DFT results

the aqueous cleavage of the Ti-N bond of TiF3-NHTi(OH)3 (a cluster model of the oxidised surface of a nitride of Ti) by HF2⁻, 3 further explicit waters, etchant at 1 mol/L, a path on which the metal first binds the new group; r²SCAN-D4/SMD//B3LYP-D4 (remark: this method missed its lab check; includes the metal's uptake of water; the metal may hold too few waters; forms with a further bridge, which can be much lower, were left out); Gibbs energy of the reactant complex relative to the separated reactants (25 °C): -82.4 kJ/mol; Gibbs energy of the first transition state relative to the separated reactants (Ti-F forms and H transfer, 25 °C): -55.1 kJ/mol; Gibbs energy of the intermediate relative to the separated reactants (with the bond whole and a new group other than water on the metal, 25 °C): -115.0 kJ/mol; Gibbs energy of the second transition state relative to the separated reactants (Ti-N breaks, 25 °C): -75.7 kJ/mol; Gibbs energy of the product complex relative to the separated reactants (25 °C): -205.8 kJ/mol
aqueous reaction of H3PO4 with B(OH)F-OSi(OH)3 (a model cluster for borosilicate glass) that breaks the B–O bond, 3 further explicit waters, etchant at 1 mol/L, associative path; r²SCAN-D4/SMD//B3LYP-D4 (remark: this method missed its lab check); Gibbs energy of the reactant complex relative to the separated reactants (25 °C): 2.0 kJ/mol; Gibbs energy of the second intermediate relative to the separated reactants (adduct, 25 °C): 15.2 kJ/mol
reaction in water in which H2O2, acting with HCl, oxidizes the Ge–Si bond of Ge(SiH3)2(OH)-SiH3 (a molecular model of SiGe), 3 further explicit waters, etchant at 1 mol/L, its parts already together, multistep oxidation; ωB97M-V/SMD//B3LYP-D4 (remark: this method missed its lab check); Gibbs energy of the reactant complex relative to the separated reactants (25 °C): 7.4 kJ/mol; Gibbs energy of the first transition state relative to the separated reactants (Si-O forms and H transfer, 25 °C): 73.4 kJ/mol; Gibbs energy of the first intermediate relative to the separated reactants (with the bond whole, 25 °C): 61.9 kJ/mol; Gibbs energy of the second transition state relative to the separated reactants (Ge-Si breaks, 25 °C): 81.9 kJ/mol; Gibbs energy of the second intermediate relative to the separated reactants (with the bond broken and nothing in its place, 25 °C): 40.7 kJ/mol; Gibbs energy of the third transition state relative to the separated reactants (Ge-O forms, O-O breaks and 2 H transfers, 25 °C): 81.6 kJ/mol
aqueous cleavage of the Si-H bond of Si-H at a corner of a ten-atom cage cut from silicon and capped with H, as on a (111) face (a cluster model of silicon) by HF2⁻ with NH4⁺, 3 further explicit waters, etchant at 1 mol/L, its parts already together, direct path with no adduct; PBE0-D3(BJ)/SMD//B3LYP-D4 (remark: this method missed its lab check); Gibbs energy of the reactant complex relative to the separated reactants (25 °C): 26.9 kJ/mol; Gibbs energy of the transition state relative to the separated reactants (Si-F forms, Si-H breaks and H transfer, 25 °C): 120.2 kJ/mol; Gibbs energy of the product complex relative to the separated reactants (25 °C): 1.7 kJ/mol
H3PO4-mediated Mo–O bond scission in the MoO3 model cluster MoO2(OH)-OMoO2OH in water, 4 further explicit waters, etchant at 1 mol/L, a path on which the metal first binds the new group; LC-ωPBE-D3(BJ)/SMD//B3LYP-D4 (remark: this method missed its lab check; includes the metal's uptake of water; the metal may hold too few waters; forms with a further bridge, which can be much lower, were left out); Gibbs energy of the reactant complex relative to the separated reactants (25 °C): -4.2 kJ/mol; Gibbs energy of the first transition state relative to the separated reactants (Mo-O forms, 25 °C): 2.5 kJ/mol; Gibbs energy of the first intermediate relative to the separated reactants (with the bond whole and a new group other than water on the metal, 25 °C): -24.9 kJ/mol; Gibbs energy of the second transition state relative to the separated reactants (H transfer, 25 °C): 2.1 kJ/mol; Gibbs energy of the second intermediate relative to the separated reactants (with the bond whole and a new group other than water on the metal, 25 °C): -6.6 kJ/mol; Gibbs energy of the third transition state relative to the separated reactants (Mo-O breaks, 25 °C): 18.2 kJ/mol
reaction of the F⁻ ion with SiH(SiH3)2-H (a cluster model of Si) in water that breaks the Si-H bond, 6 further explicit waters, etchant at 1 mol/L, associative path; PBE0-D3(BJ)/SMD//B3LYP-D4 (remark: this method missed its lab check); Gibbs energy of the reactant complex relative to the separated reactants (25 °C): 22.9 kJ/mol; Gibbs energy of the first transition state relative to the separated reactants (Si-F forms, 25 °C): 59.8 kJ/mol; Gibbs energy of the intermediate relative to the separated reactants (adduct, 25 °C): 54.9 kJ/mol; Gibbs energy of the second transition state relative to the separated reactants (Si-H breaks and H transfer, 25 °C): 104.6 kJ/mol; Gibbs energy of the product complex relative to the separated reactants (25 °C): 3.2 kJ/mol
HF-mediated Si–O bond scission in the SiO2 model cluster Si(OH)2F-OSiH3 in water, 6 further explicit waters, etchant at 1 mol/L, associative path; r²SCAN-D4/SMD//B3LYP-D4 (remark: this method missed its lab check); Gibbs energy of the reactant complex relative to the separated reactants (25 °C): 5.3 kJ/mol; Gibbs energy of the first transition state relative to the separated reactants (Si-F forms, 25 °C): 27.9 kJ/mol; Gibbs energy of the first intermediate relative to the separated reactants (adduct, 25 °C): 7.8 kJ/mol; Gibbs energy of the second transition state relative to the separated reactants (H transfer, 25 °C): 28.7 kJ/mol; Gibbs energy of the second intermediate relative to the separated reactants (adduct, 25 °C): 26.8 kJ/mol; Gibbs energy of the third transition state relative to the separated reactants (Si-O breaks, 25 °C): 32.4 kJ/mol
Si-Ge bond-breaking step in wet etching of SiGe (modeled by the Si(OH)F2-GeH3 cluster) by liquid water, 3 further explicit waters, in pure water, associative path; PBE0-D3(BJ)/SMD//B3LYP-D4 (remark: this method missed its lab check); Gibbs energy of the reactant complex relative to the separated reactants (25 °C): 8.5 kJ/mol; Gibbs energy of the first transition state relative to the separated reactants (Si-O forms and 2 H transfers, 25 °C): 45.2 kJ/mol; Gibbs energy of the first intermediate relative to the separated reactants (adduct, 25 °C): 29.9 kJ/mol; Gibbs energy of the second transition state relative to the separated reactants (Si-Ge breaks, 25 °C): 67.7 kJ/mol; Gibbs energy of the second intermediate relative to the separated reactants (with the bond broken and a new group on the center, 25 °C): 47.0 kJ/mol; Gibbs energy of the product complex relative to the separated reactants (25 °C): -79.9 kJ/mol
aqueous cleavage of the Si-O bond of Si(CH3)2(OH)-OH (a cluster model of a low-k organosilicate) by OH⁻, 3 further explicit waters, etchant at 1 mol/L, associative path; r²SCAN-D4/SMD//B3LYP-D4 (remark: this method missed its lab check); Gibbs energy of the reactant complex relative to the separated reactants (25 °C): -3.9 kJ/mol; Gibbs energy of the first transition state relative to the separated reactants (Si-O forms, 25 °C): 59.7 kJ/mol; Gibbs energy of the intermediate relative to the separated reactants (adduct, 25 °C): 56.4 kJ/mol; Gibbs energy of the second transition state relative to the separated reactants (Si-O breaks, 25 °C): 61.2 kJ/mol; Gibbs energy of the product complex relative to the separated reactants (25 °C): -5.2 kJ/mol
wet-etch step in which aqueous HF2⁻ breaks the Al-N bond of the AlN cluster model Al(NH2)2(NH3)-NHAl(NH2)2(NH3), 3 further explicit waters, etchant at 1 mol/L, a path on which the metal first binds the new group; ωB97M-V/C-PCM//B3LYP-D4 (remark: this method missed its lab check; includes the metal's uptake of water; the metal may hold too few waters; forms with a further bridge, which can be much lower, were left out); Gibbs energy of the reactant complex relative to the separated reactants (25 °C): -176.9 kJ/mol; Gibbs energy of the first transition state relative to the separated reactants (Al-F forms, 25 °C): -142.6 kJ/mol; Gibbs energy of the intermediate relative to the separated reactants (with the bond whole and a new group other than water on the metal, 25 °C): -182.0 kJ/mol; Gibbs energy of the second transition state relative to the separated reactants (Al-N breaks, 25 °C): -137.1 kJ/mol; Gibbs energy of the product complex relative to the separated reactants (25 °C): -201.3 kJ/mol
Si–N bond-breaking reaction between H2PO4⁻ and a cluster mimicking silicon nitride (Si(NHSiH3)(NH2)2-NH2) under aqueous conditions, 3 further explicit waters, etchant at 1 mol/L, associative path; r²SCAN-D4/SMD//B3LYP-D4 (remark: this method missed its lab check); Gibbs energy of the reactant complex relative to the separated reactants (25 °C): 2.6 kJ/mol; Gibbs energy of the first transition state relative to the separated reactants (Si-O forms, 25 °C): 25.1 kJ/mol; Gibbs energy of the intermediate relative to the separated reactants (adduct, 25 °C): -25.6 kJ/mol; Gibbs energy of the second transition state relative to the separated reactants (Si-N breaks, 25 °C): -17.7 kJ/mol; Gibbs energy of the product complex relative to the separated reactants (25 °C): -63.1 kJ/mol
germanium Ge-Ge bond oxidation (aqueous, oxidizer H2SO5, cluster model Ge(GeH3)2(OH)-GeH3), 3 further explicit waters, etchant at 1 mol/L, its parts already together, one-step oxidation; ωB97M-V/SMD//B3LYP-D4 (remark: this method missed its lab check); Gibbs energy of the reactant complex relative to the separated reactants (25 °C): 3.1 kJ/mol; Gibbs energy of the product complex relative to the separated reactants (25 °C): -378.0 kJ/mol
the aqueous cleavage of the Ge-Si bond of Ge(OH)2-Si on an edge of a ten-atom cage cut from silicon and capped with H, as on a (100) face, with Si elsewhere (a cluster model of SiGe) by HF, 3 further explicit waters, etchant at 1 mol/L, associative path; ωB97M-V/SMD//B3LYP-D4 (remark: this method missed its lab check); Gibbs energy of the reactant complex relative to the separated reactants (25 °C): 13.5 kJ/mol; Gibbs energy of the first transition state relative to the separated reactants (Ge-F forms, 25 °C): 60.5 kJ/mol; Gibbs energy of the first intermediate relative to the separated reactants (adduct, 25 °C): 53.9 kJ/mol; Gibbs energy of the second intermediate relative to the separated reactants (with the bond broken and a new group on the center, 25 °C): 121.6 kJ/mol; Gibbs energy of the third transition state relative to the separated reactants (2 H transfers, 25 °C): 128.7 kJ/mol; Gibbs energy of the product complex relative to the separated reactants (25 °C): -3.4 kJ/mol
the aqueous oxidation of the Si-Si bond of SiH-Si at a corner of a ten-atom cage cut from silicon and capped with H, as on a (111) face (a cluster model of silicon) by ClO⁻, 3 further explicit waters, etchant at 1 mol/L, multistep oxidation; PBE0-D3(BJ)/SMD//B3LYP-D4 (remark: this method missed its lab check); Gibbs energy of the reactant complex relative to the separated reactants (25 °C): 29.2 kJ/mol; Gibbs energy of the first transition state relative to the separated reactants (Si-O forms, 25 °C): 48.0 kJ/mol; Gibbs energy of the intermediate relative to the separated reactants (with the bond whole, 25 °C): 41.8 kJ/mol; Gibbs energy of the second transition state relative to the separated reactants (Si-O forms, Si-Si breaks and O-Cl breaks, 25 °C): 52.6 kJ/mol; Gibbs energy of the product complex relative to the separated reactants (25 °C): -387.7 kJ/mol
the aqueous cleavage of the Ta-O bond of TaO(OH)2-OTaO(OH)2 (a cluster model of Ta2O5) by F⁻, 1 further explicit water, etchant at 1 mol/L, a path on which the metal first binds the new group; LC-ωPBE-D3(BJ)/SMD//B3LYP-D4 (remark: this method missed its lab check; includes the metal's uptake of water; the metal may hold too few waters; with so few waters the separated reactants lie too high, so the etchant seems too reactive; forms with a further bridge, which can be much lower, were left out); Gibbs energy of the reactant complex relative to the separated reactants (25 °C): -39.8 kJ/mol; Gibbs energy of the intermediate relative to the separated reactants (with the bond whole and a new group other than water on the metal, 25 °C): -98.9 kJ/mol; Gibbs energy of the second transition state relative to the separated reactants (Ta-O breaks, 25 °C): -50.8 kJ/mol; Gibbs energy of the product complex relative to the separated reactants (25 °C): -52.9 kJ/mol
Al-N bond-breaking step in wet etching of AlN (modeled by the AlCl2(H2O)-NHAl(OH)2(H2O) cluster) by liquid water, 3 further explicit waters, in pure water, hydrolysis; PBE0-D3(BJ)/SMD//B3LYP-D4 (remark: this method missed its lab check; includes the metal's uptake of water; the metal may hold too few waters; forms with a further bridge, which can be much lower, were left out); Gibbs energy of the reactant complex relative to the separated reactants (25 °C): -16.2 kJ/mol; Gibbs energy of the transition state relative to the separated reactants (Al-N breaks and H transfer, 25 °C): 45.2 kJ/mol; Gibbs energy of the product complex relative to the separated reactants (25 °C): -64.7 kJ/mol
HF2⁻ attack on Si(SiH3)3-H (a cluster representing silicon) with Si–H cleavage in water, no further explicit waters, etchant at 1 mol/L, associative path; LC-ωPBE-D3(BJ)/SMD//B3LYP-D4 (remark: this method missed its lab check; with so few waters the separated reactants lie too high, so the etchant seems too reactive); Gibbs energy of the reactant complex relative to the separated reactants (25 °C): 30.7 kJ/mol; Gibbs energy of the first transition state relative to the separated reactants (Si-F forms, 25 °C): 90.9 kJ/mol; Gibbs energy of the intermediate relative to the separated reactants (adduct, 25 °C): 65.6 kJ/mol; Gibbs energy of the second transition state relative to the separated reactants (Si-H breaks and H transfer, 25 °C): 83.4 kJ/mol; Gibbs energy of the product complex relative to the separated reactants (25 °C): -29.6 kJ/mol
aqueous oxidation of the Si-Si bond of SiH(OH)-SiH2 in the ring SiH(OH)(SiH2)3 (a cluster model of amorphous silicon) by H2O2, 3 further explicit waters, etchant at 1 mol/L, multistep oxidation; r²SCAN-D4/SMD//B3LYP-D4 (remark: this method missed its lab check); Gibbs energy of the reactant complex relative to the separated reactants (25 °C): 19.8 kJ/mol; Gibbs energy of the intermediate relative to the separated reactants (adduct, 25 °C): 44.5 kJ/mol; Gibbs energy of the second transition state relative to the separated reactants (Si-O forms, Si-Si breaks, O-O breaks and 4 H transfers, 25 °C): 38.0 kJ/mol; Gibbs energy of the product complex relative to the separated reactants (25 °C): -532.3 kJ/mol
GeH(SiH3)2-H + HO2⁻ reaction (Ge-H oxidation in water, cluster model of SiGe), 3 further explicit waters, etchant at 1 mol/L, one-step oxidation; ωB97M-V/SMD//B3LYP-D4 (remark: this method missed its lab check); Gibbs energy of the reactant complex relative to the separated reactants (25 °C): 20.5 kJ/mol; Gibbs energy of the product complex relative to the separated reactants (25 °C): -329.8 kJ/mol
aqueous cleavage of the Sn-O bond of Sn(OH)3-OGa(OH)2(H2O) (a cluster model of an oxide of In, Ga, Zn or Sn, such as IGZO or ITO) by HF with H3O⁺, 3 further explicit waters, etchant at 1 mol/L, its parts already together, a path on which the metal first binds the new group; r²SCAN-D4/SMD//B3LYP-D4 (remark: this method missed its lab check; includes the metal's uptake of water; the metal may hold too few waters; forms with a further bridge, which can be much lower, were left out); Gibbs energy of the reactant complex relative to the separated reactants (25 °C): -115.4 kJ/mol; Gibbs energy of the first transition state relative to the separated reactants (Sn-F forms, 25 °C): -84.6 kJ/mol; Gibbs energy of the first intermediate relative to the separated reactants (with the bond whole and a new group other than water on the metal, 25 °C): -134.9 kJ/mol; Gibbs energy of the second transition state relative to the separated reactants (2 H transfers, 25 °C): -90.3 kJ/mol; Gibbs energy of the second intermediate relative to the separated reactants (with the bond whole and a new group other than water on the metal, 25 °C): -92.3 kJ/mol; Gibbs energy of the third transition state relative to the separated reactants (Sn-O breaks, 25 °C): -76.3 kJ/mol
the aqueous cleavage of the Si-C bond of Si(OH)3-CF3 (a cluster model of a low-k film, as made or after a plasma) by water, 3 further explicit waters, in pure water, associative path; ωB97M-V/SMD//B3LYP-D4 (remark: this method missed its lab check); Gibbs energy of the reactant complex relative to the separated reactants (25 °C): 5.3 kJ/mol; Gibbs energy of the first transition state relative to the separated reactants (Si-O forms, 25 °C): 22.4 kJ/mol; Gibbs energy of the intermediate relative to the separated reactants (adduct, 25 °C): 17.7 kJ/mol; Gibbs energy of the second transition state relative to the separated reactants (Si-C breaks and 2 H transfers, 25 °C): 91.7 kJ/mol; Gibbs energy of the product complex relative to the separated reactants (25 °C): -103.1 kJ/mol
OH⁻-induced rupture of the Ge–Ge bond in the model germanium cluster Ge(GeH3)3-GeH3 in water with N(CH3)4⁺ present, 3 further explicit waters, etchant at 1 mol/L, its parts already together, direct path with no adduct; LC-ωPBE-D3(BJ)/SMD//B3LYP-D4 (remark: this method missed its lab check); Gibbs energy of the reactant complex relative to the separated reactants (25 °C): 18.1 kJ/mol; Gibbs energy of the intermediate relative to the separated reactants (with the bond broken and a new group on the center, 25 °C): 102.0 kJ/mol; Gibbs energy of the second transition state relative to the separated reactants (H transfer, 25 °C): 118.0 kJ/mol; Gibbs energy of the product complex relative to the separated reactants (25 °C): 41.9 kJ/mol
aqueous reaction of H3PO4 with B(OH)2-OSi(OH)3 (a model cluster for borosilicate glass) that breaks the B–O bond, 1 further explicit water, etchant at 1 mol/L, associative path; PBE0-D3(BJ)/SMD//B3LYP-D4 (remark: this method missed its lab check); Gibbs energy of the reactant complex relative to the separated reactants (25 °C): -0.2 kJ/mol; Gibbs energy of the first transition state relative to the separated reactants (B-O forms, 25 °C): 37.9 kJ/mol; Gibbs energy of the intermediate relative to the separated reactants (adduct, 25 °C): 32.1 kJ/mol; Gibbs energy of the second transition state relative to the separated reactants (B-O breaks and H transfer, 25 °C): 43.6 kJ/mol; Gibbs energy of the product complex relative to the separated reactants (25 °C): 14.2 kJ/mol
the aqueous cleavage of the Si-C bond of SiF3-CH2OH (a cluster model of a low-k film, as made or after a plasma) by water, 3 further explicit waters, in pure water, associative path; ωB97M-V/SMD//B3LYP-D4 (remark: this method missed its lab check); Gibbs energy of the reactant complex relative to the separated reactants (25 °C): 18.3 kJ/mol; Gibbs energy of the first transition state relative to the separated reactants (Si-O forms and H transfer, 25 °C): 47.5 kJ/mol; Gibbs energy of the intermediate relative to the separated reactants (adduct, 25 °C): 8.7 kJ/mol; Gibbs energy of the second transition state relative to the separated reactants (Si-O forms, Si-C breaks and H transfer, 25 °C): 131.5 kJ/mol; Gibbs energy of the product complex relative to the separated reactants (25 °C): -92.3 kJ/mol
Si–N bond cleavage by F⁻ in the silicon nitride cluster model SiF3-NHSi(NH2)3 in aqueous solution, 3 further explicit waters, etchant at 1 mol/L, associative path; LC-ωPBE-D3(BJ)/SMD//B3LYP-D4 (remark: this method missed its lab check); Gibbs energy of the reactant complex relative to the separated reactants (25 °C): 26.4 kJ/mol; Gibbs energy of the first transition state relative to the separated reactants (Si-F forms, 25 °C): 46.6 kJ/mol; Gibbs energy of the first intermediate relative to the separated reactants (adduct, 25 °C): -16.4 kJ/mol; Gibbs energy of the second transition state relative to the separated reactants (Si-O forms, 25 °C): 22.7 kJ/mol; Gibbs energy of the second intermediate relative to the separated reactants (adduct, 25 °C): 15.2 kJ/mol; Gibbs energy of the third transition state relative to the separated reactants (H transfer, 25 °C): 15.3 kJ/mol
In-O hydrolysis step in acidic wet etching of In2O3 (modeled by the In(OH)F(H2O)-OIn(OH)2(H2O) cluster) with aqueous H3O⁺, 3 further explicit waters, etchant at 1 mol/L, hydrolysis; r²SCAN-D4/SMD//B3LYP-D4 (remark: this method missed its lab check; includes the metal's uptake of water; the metal may hold too few waters; forms with a further bridge, which can be much lower, were left out); Gibbs energy of the reactant complex relative to the separated reactants (25 °C): -101.2 kJ/mol; Gibbs energy of the transition state relative to the separated reactants (In-O breaks, 25 °C): -61.9 kJ/mol; Gibbs energy of the product complex relative to the separated reactants (25 °C): -78.7 kJ/mol
aqueous cleavage of the Ge-Ge bond of GeH3-GeH3 (a cluster model of germanium) by water (helped by NH3), 3 further explicit waters, etchant at 1 mol/L, direct path with no adduct; r²SCAN-D4/SMD//B3LYP-D4 (remark: this method missed its lab check); Gibbs energy of the reactant complex relative to the separated reactants (25 °C): 25.9 kJ/mol; Gibbs energy of the first transition state relative to the separated reactants (Ge-O forms, Ge-Ge breaks and H transfer, 25 °C): 119.8 kJ/mol; Gibbs energy of the intermediate relative to the separated reactants (with the bond broken and a new group on the center, 25 °C): 105.8 kJ/mol; Gibbs energy of the second transition state relative to the separated reactants (H transfer, 25 °C): 115.5 kJ/mol; Gibbs energy of the product complex relative to the separated reactants (25 °C): 41.8 kJ/mol
H2O2/NH3(aq) oxidation of the Si-H bond of Si(OH)-H at the edge of an H-passivated 10-Si-atom cage cut from bulk silicon, mimicking (100) silicon, 3 further explicit waters, etchant at 1 mol/L, its parts already together, multistep oxidation; ωB97M-V/SMD//B3LYP-D4 (remark: this method missed its lab check); Gibbs energy of the reactant complex relative to the separated reactants (25 °C): 18.1 kJ/mol; Gibbs energy of the first transition state relative to the separated reactants (Si-O forms and H transfer, 25 °C): 39.1 kJ/mol; Gibbs energy of the intermediate relative to the separated reactants (adduct, 25 °C): 27.1 kJ/mol; Gibbs energy of the product complex relative to the separated reactants (25 °C): -419.6 kJ/mol
reaction of F⁻ and NH4⁺ with Ge(GeH3)3-GeH3 in water breaking the Ge-Ge bond (cluster model of Ge), 3 further explicit waters, etchant at 1 mol/L, its parts already together, direct path with no adduct; PBE0-D3(BJ)/SMD//B3LYP-D4 (remark: this method missed its lab check); Gibbs energy of the reactant complex relative to the separated reactants (25 °C): 24.6 kJ/mol; Gibbs energy of the intermediate relative to the separated reactants (with the bond broken and a new group on the center, 25 °C): 147.0 kJ/mol; Gibbs energy of the second transition state relative to the separated reactants (H transfer, 25 °C): 171.1 kJ/mol; Gibbs energy of the product complex relative to the separated reactants (25 °C): 87.1 kJ/mol
neutral hydrolysis in water of the Si–C linkage in SiF3–C2H5 (cluster model of a low-k film as made or after plasma exposure), 3 further explicit waters, in pure water, associative path; PBE0-D3(BJ)/SMD//B3LYP-D4 (remark: this method missed its lab check); Gibbs energy of the reactant complex relative to the separated reactants (25 °C): 23.8 kJ/mol; Gibbs energy of the intermediate relative to the separated reactants (adduct, 25 °C): 35.6 kJ/mol; Gibbs energy of the second transition state relative to the separated reactants (Si-C breaks and 2 H transfers, 25 °C): 144.0 kJ/mol; Gibbs energy of the product complex relative to the separated reactants (25 °C): -63.3 kJ/mol
reaction of In(OH)2(H2O)-OSn(OH)3 with HF in water breaking the In-O bond (cluster model of an In, Ga, Zn or Sn oxide such as IGZO or ITO), 3 further explicit waters, etchant at 1 mol/L, a path on which the metal first binds the new group; r²SCAN-D4/SMD//B3LYP-D4 (remark: this method missed its lab check; includes the metal's uptake of water; the metal may hold too few waters; forms with a further bridge, which can be much lower, were left out); Gibbs energy of the reactant complex relative to the separated reactants (25 °C): -110.0 kJ/mol; Gibbs energy of the first transition state relative to the separated reactants (In-F forms and 2 H transfers, 25 °C): -85.8 kJ/mol; Gibbs energy of the intermediate relative to the separated reactants (with the bond whole and a new group other than water on the metal, 25 °C): -130.9 kJ/mol; Gibbs energy of the second transition state relative to the separated reactants (In-O breaks, 25 °C): -86.0 kJ/mol
the aqueous oxidation of the Si-Sb bond of Si(OH)3-SbH2 (a cluster model of antimony-doped silicon) by HO2⁻, 3 further explicit waters, etchant at 1 mol/L, multistep oxidation; ωB97M-V/C-PCM//B3LYP-D4 (remark: this method missed its lab check); Gibbs energy of the reactant complex relative to the separated reactants (25 °C): -22.4 kJ/mol; Gibbs energy of the first transition state relative to the separated reactants (Si-O forms, 25 °C): 12.8 kJ/mol; Gibbs energy of the intermediate relative to the separated reactants (adduct, 25 °C): -9.1 kJ/mol; Gibbs energy of the second transition state relative to the separated reactants (Sb-O forms, Si-Sb breaks, O-O breaks and H transfer, 25 °C): -5.0 kJ/mol; Gibbs energy of the product complex relative to the separated reactants (25 °C): -432.8 kJ/mol